Compound; Case; Method; Remark; Thermochemical threshold energy at 0 K [eV]
gas-phase dissociative electron attachment e⁻ + Ru(CO)(CNMe) → Ru(CO)⁻ + CNMe; CNMe: methyl isocyanide; PBE0-D3(BJ)//ωB97X-D3(BJ); "not checked against measurements; a ground state's spin is unsure"; 0.82
the gas-phase dissociative ionization e⁻ + WCpH → WCp + H⁺ + 2 e⁻; -; CCSD(T)//ωB97X-D3(BJ); "not checked against measurements; a ground state's spin is unsure; a structure keeps a stray imaginary mode"; 17.13
gas-phase dissociative ionization e⁻ + TMDSO → (CH3)2SiHOSi(CH3)2⁺ + H + 2 e⁻; parent molecule: 1,1,3,3-tetramethyldisiloxane; B2GP-PLYP-D3(BJ)//ωB97X-D3(BJ); not checked against measurements; 9.72
the gas-phase dissociative ionization e⁻ + NF2Cl → NF2⁺ + Cl + 2 e⁻; -; r2SCAN-D4//ωB97X-D3(BJ); not checked against measurements; 13.15
gas-phase dissociative ionization e⁻ + Si(O)Me → SiMe + O⁺ + 2 e⁻; -; ωB97M-V//ωB97X-D3(BJ); not checked against measurements; 19.87
gas-phase dissociative electron attachment e⁻ + Hf(MeCp)2Me(OMe) → Hf(MeCp)2Me + OCH3⁻; -; r2SCAN-D4//ωB97X-D3(BJ); not checked against measurements; 3.04
Br atom elimination from SiCl2BrI upon gas-phase electron capture to leave the SiCl2I⁻ anion; -; B2GP-PLYP-D3(BJ)//ωB97X-D3(BJ); not checked against measurements; 0.76
gas-phase dissociative ionization e⁻ + Ta(OMe)5 → Ta(OMe)4 + OCH3⁺ (rearranged) + 2 e⁻; -; ωB97M-V//ωB97X-D3(BJ); not checked against measurements; 11.56
electron-induced heterolytic cleavage RuOCl4 → RuOCl3⁺ + Cl⁻ in the gas phase; -; ωB97M-V//ωB97X-D3(BJ); not checked against measurements; 7.81
formation of the SiCl2⁺/NCO⁻ ion pair in electron collisions with free SiCl2(NCO) molecules; -; PBE0-D3(BJ)//ωB97X-D3(BJ); not checked against measurements; 9.35
dissociative (e,2e) ionization of gas-phase Co(CO)(NO)(PH3) to PH3⁺ and neutral Co(CO)(NO); -; PBE0-D3(BJ)//ωB97X-D3(BJ); not checked against measurements; 10.91
gas-phase DEA channel Li(O2CH) + e⁻ → Li⁻ + O2CH; -; ωB97M-V//ωB97X-D3(BJ); not checked against measurements; 4.92
the gas-phase dissociative ionization e⁻ + HfHCl3 → HfHCl2⁺ + Cl + 2 e⁻; -; B2GP-PLYP-D3(BJ)//ωB97X-D3(BJ); not checked against measurements; 12.98
gas-phase DEA reaction Hf(O)H2 + e⁻ → HfH2 + O⁻; -; PBE0-D3(BJ)//ωB97X-D3(BJ); not checked against measurements; 6.41
gas-phase dissociative ionization e⁻ + Sn(OH)(acac) → Sn(OH)⁺ + acac + 2 e⁻; acac: acetylacetonato; PBE0-D3(BJ)//ωB97X-D3(BJ); not checked against measurements; 10.58
the gas-phase dissociative electron attachment e⁻ + MgH(iPr) → Mg(iPr) + H⁻; -; PBE0-D3(BJ)//ωB97X-D3(BJ); not checked against measurements; 2.09